Computed values

compound, space group, method, net magnetic moment μ [μ_B/atom]
Sc₄BN₅, No. 63, DFT-r2SCAN, 0.0
LaF₃ (lanthanum fluoride), No. 223, DFT-r2SCAN, 0.0